First-principles data

An F atom (bonded to Al and Ru of the surface) of reacted XeF2 (split into Xe (on Ru), F (on Al) and F (on Al and Ru)) on clean RuAl(110) surface (coverage 1.00 per nm²) was studied in PBEsol ΔSCF on r2SCAN+rVV10 geometries (remark: its lab check passed, but had no case like this; other products may be lower), where its F 1s binding energy (referenced to the Fermi level, calibrated to one measured line) equals 684.14 eV.
the second transition state in the aqueous oxidation of the Si-H bond of Si(OSiH3)(SiH3)2-H (a cluster model of silicon's native oxide) by peracetic acid (3 further explicit waters, etchant at 1 mol/L, multistep oxidation; at this point: H-O forms, Si-H breaks, O-O breaks and H transfer) was studied in ωB97M-V/SMD//B3LYP-D4, where its Wiberg bond index of the Si–H bond to the leaving group equals 0.61, its IAO-derived charge of the silicon center equals 0.81 e and its IAO atomic charge on the departing H atom equals -0.20 e.
Within HSE06 on r2SCAN geometries, a Ga atom (bonded to 4 O at 1.83 to 1.86 Å) (the lower in coupling of 2 such) in amorphous InGaZnO<sub>4</sub> (defect-free, quenched sample 1) (remark: such values missed their lab check; a learned potential made the glass) is found to have a C_Q (e²qQ/h) of ⁷¹Ga of -10.7 MHz.
Within PBEsol on HSE06 geometries, substitutional Cu on the Zn site (CuZn) in wurtzite ZnO (charge 0, spin 1/2, about Cs symmetry, nucleus: O with 3 Zn at 1.96 to 1.98 Å and 1 Cu at 1.99 Å, 1.99 Å from the atom with the most spin, mean of 2 alike) (remark: not a gapped ground state in this method; its structure isn't quite that of the measured centre; the sign means little, as η is near 1) is found to have a ¹⁷O nuclear quadrupole coupling e²Qq/h of -0.84 MHz.
the homogeneous gas-phase silylation step TiCl<sub>4</sub> + SiH<sub>2</sub>Cl<sub>2</sub> → Ti(SiHCl<sub>2</sub>)Cl<sub>3</sub> + HCl was studied in transition-state theory with Eckart tunneling on PW6B95-D3(BJ)//ωB97X-D3(BJ) (remark: not checked against measurements), where its log10 k at 100 °C (high-pressure limit, k in cm³ molecule⁻¹ s⁻¹) equals -40.1, its log10 k at 200 °C (high-pressure limit, k in cm³ molecule⁻¹ s⁻¹) equals -34.6, its log10 k at 300 °C (high-pressure limit, k in cm³ molecule⁻¹ s⁻¹) equals -31.0 and its log10 k at 400 °C (high-pressure limit, k in cm³ molecule⁻¹ s⁻¹) equals -28.4.
Mo(CO)6 adsorbed on a full inhibitor layer of HCOOH (bound by HCOOH + NH2* → CHO2* + NH3; 4.3 per nm²), less one molecule per cell, on amorphous Si3N4 with 4.3 NH2 and 4.3 NH per nm² (1.16 nm² cell) was studied in r2SCAN+rVV10 (remark: one patch of a glass that a learned potential made; the slab has a lower form), where its d<sub>min</sub>(O_molecule–H_surface) equals 2.30 Å, its Δz of the precursor's Mo from the undisturbed layer's top heavy atom, positive above it equals 2.1 Å and its Q<sub>Bader</sub>(adsorbate) equals -0.02 e.
the gas-phase ion-pair formation e⁻ + SnF4(thf) → SnF3(thf)⁺ + F⁻ + e⁻ (thf: tetrahydrofuran) was studied in r2SCAN-D4//ωB97X-D3(BJ) (remark: not checked against measurements), where its thermochemical threshold E<sub>th</sub>(0 K) equals 8.95 eV.
Within HSE06 on r2SCAN geometries, an O atom (bonded to 1 Ga and 2 Zn; 3.10 Å from the defect) at an O vacancy holding one H (charge +1; as H on metal; the missing O was bonded to 1 Ga and 2 Zn; nearest metals Ga at 1.9 Å, Zn at 2.0 Å, Zn at 2.6 Å, Zn at 2.8 Å and Zn at 2.9 Å) in gallium zinc oxide (amorphous, 1 Ga per 5 Zn) (remark: such values missed their lab check; a learned potential made the glass; includes a lasting rearrangement of the glass; the sign means little, as η is near 1) is found to have an oxygen-17 quadrupolar coupling C_Q of -3.99 MHz.
the gas-phase EI fragmentation pathway PHF + e⁻ → PF + H⁺ + 2e⁻ was studied in r2SCAN-D4//ωB97X-D3(BJ) (remark: not checked against measurements), where its thermochemical threshold E<sub>th</sub>(0 K) equals 16.63 eV.
Within r2SCAN+rVV10, the reaction Ru(EtCp)2 → C14H17Ru* + H* (by C-H scission, and then H2O leaves to the gas; Ru(EtCp)2 = bis(ethylcyclopentadienyl)ruthenium) at a full inhibitor layer of acetylacetone (enol) (bound by Hacac + OH* → C5H7O2* + H2O; 2.8 per nm²) on Cu<sub>2</sub>O(100) with 5.6 bridging OH/nm² (model of native copper oxide) (1.43 nm² cell) is found to have a reacting H···O separation at the transition state of 1.34 Å, a reacting C···Cu separation at the transition state of 1.99 Å, a reacting C···H separation at the transition state of 1.37 Å and a reacting O···Cu separation at the transition state of 2.65 Å.
the wet-etch step in which aqueous F⁻ breaks the Si-C bond of the SiC or SiCO model cluster SiF<sub>3</sub>-CH(SiH<sub>3</sub>)<sub>2</sub> (3 further explicit waters, etchant at 1 mol/L, associative path) was studied in ωB97M-V/SMD//B3LYP-D4 (remark: this method missed its lab check), where its gas-phase electronic component of the free-energy barrier at 25 °C equals 114.1 kJ/mol, its implicit-solvent correction to the activation free energy at 25 °C equals 4.8 kJ/mol, its ZPE contribution to ΔG‡ at 25 °C equals -8.2 kJ/mol, its thermal correction to ΔH‡ at 25 °C (ZPE not included) equals -5.2 kJ/mol and its entropic contribution (−TΔS‡) to the Gibbs free energy of activation at 25 °C equals 12.2 kJ/mol.
An O atom (bonded to 1 In and 3 Zn; 3.27 Å from the defect) at an O vacancy holding one H (charge +1; as H on metal; the missing O was bonded to 2 In and 2 Zn; nearest metals Zn at 1.9 Å, In at 2.1 Å, In at 2.3 Å, Zn at 2.9 Å and Zn at 3.5 Å) in amorphous In-Zn oxide (In:Zn = 1:2) was studied in LAK on r2SCAN geometries (remark: such values missed their lab check; a learned potential made the glass), where its oxygen-17 quadrupolar coupling C_Q equals 1.61 MHz.
an isolated neutral V–Tc atom pair (lowest electronic state found, relative to the separate atoms) was studied in scalar-relativistic PBE0 (remark: not checked against measurements), where its interaction energy ΔE<sub>int</sub> at 1.2 Å equals 28.00 eV, its interaction energy ΔE<sub>int</sub> at 1.3 Å equals 13.41 eV, its interaction energy ΔE<sub>int</sub> at 1.4 Å equals 5.001 eV, its interaction energy ΔE<sub>int</sub> at 1.5 Å equals 0.468 eV and its interaction energy ΔE<sub>int</sub> at 1.6 Å equals -1.694 eV.
Within r2SCAN+rVV10, NH<sub>2</sub> adsorbed on the clean GaN(10-10) surface (coverage 1.01 per nm², intact) is found to have a d<sub>min</sub>(N_ads-Ga_surf) of 2.01 Å and a largest N-H bond length change, adsorbed minus free molecule of -0.010 Å.
gaseous NbCl5(AsH3) (name: (arsine)pentachloroniobium) was studied in r2SCAN-D4//ωB97X-D3(BJ) (remark: not checked against measurements; DFT may falsely share the charge between the ion's pieces), where its ionization energy (adiabatic, cation in loosely held pieces) equals 8.97 eV.
an O vacancy with extra NH, near the a-Al<sub>2</sub>O<sub>3</sub>/a-In<sub>3</sub>GaZn<sub>2</sub>O<sub>8</sub> interface (0.4 Å into the amorphous In3GaZn2O8 from interface 1) was studied in TASK (remark: one site in one model; a metastable level in HSE06; the glass itself may hold the carrier; the same calculation in HSE06 missed its lab check), where its +2/+1 trap level above the valence band edge of amorphous In<sub>3</sub>GaZn<sub>2</sub>O<sub>8</sub> equals 0.83 eV and its +1/0 trap level above the valence band edge of amorphous In<sub>3</sub>GaZn<sub>2</sub>O<sub>8</sub> equals 0.06 eV.